Simulation summary

[r²SCAN+rVV10] clean (0001) facet of Ru, inhibitor layer of methoxytrimethylsilane (bound by SiMe3(OMe) → SiC4H11O* + ½ H2), inhibitor coverage 0.6 nm⁻² (molecules), 1.57 nm² cell: ⟨d(C–Ru)⟩ for bonds to the surface = 2.32 angstrom, ⟨d(O–Ru)⟩ for bonds to the surface = 2.24 angstrom, mean Bader charge of the largest adsorbed fragment of a molecule = -0.33 e, Δμ_z of the cell relative to the uninhibited surface, with z along the outward normal and positive meaning positive end outward = 0.79 e Å